NbWMo (space group P3m1), Zr substituting for Nb, 1 in 9 by r2SCAN → N(E) within ~0.4 eV of EF 0.515 states/eV per atom
HfMoN2 (hafnium molybdenum nitride) (space group P-6m2), neutral Mo monovacancy, simulation box of 32 atoms by SCAN → N(E) within ~0.4 eV of EF 0.448 states/eV per atom
HfZrSe4 (hafnium zirconium selenide) (space group R-3m), neutral Zr monovacancy, simulation box of 24 atoms by PBEsol → N(E) within ~0.4 eV of EF 0.213 states/eV per atom
TaPtS4, sheet by PBE (remark: doubtful) → N(E) within ~0.4 eV of EF 0.458 states/eV per atom